Q: What does WC give for F substituting for C (site 1 of 8) in 24R-SiC (space group R3m) (4.17% F) (remark: doubtful)?
A: The total magnetic moment per cell is 0.146 Bohr magnetons and the maximum local spin moment is 0.028 Bohr magnetons.

Q: What does PBEsol give for Na_Si in Zn2SiO4-II (1 of 6 replaced)?
A: The total magnetic moment per cell is 3 Bohr magnetons and the maximum local spin moment is 0.496 Bohr magnetons.

Q: What does r2SCAN give for In substituting for Cr in L12 CrPt3 (space group Pm-3m) (1 in 8) (remark: doubtful)?
A: The total magnetic moment per cell is 21.2 Bohr magnetons.

Q: What does r2SCAN give for a neutral Ra vacancy in Ra2MgMoO6 (space group Fm-3m) (30-atom cell)?
A: The total magnetic moment per cell is 1.999 Bohr magnetons and the maximum local spin moment is 0.393 Bohr magnetons.

Task: estimate the RS-DDH result for Nb_Ni in NiBaO3 (space group P63mc) (1 of 6 replaced).
Answer: total magnetic moment per cell 1 Bohr magnetons and maximum local spin moment 1.057 Bohr magnetons

Q: What does r2SCAN give for a neutral In vacancy (site 2 of 2) in Li2In2SiS6 (space group Cc) (44-atom cell)?
A: The total magnetic moment per cell is 1 Bohr magnetons and the maximum local spin moment is 0.409 Bohr magnetons.

Task: estimate the r2SCAN result for neutral v_As (site 1 of 3) in Al6PAs5 (space group P-4m2) (simulation box of 48 atoms) (remark: doubtful).
Answer: total magnetic moment per cell 1 Bohr magnetons

Task: estimate the r²SCAN+D4 result for neutral v_Si in ZnCs2Si (space group Cmcm) (simulation box of 32 atoms).
Answer: total magnetic moment per cell 1.991 Bohr magnetons and maximum local spin moment 0.067 Bohr magnetons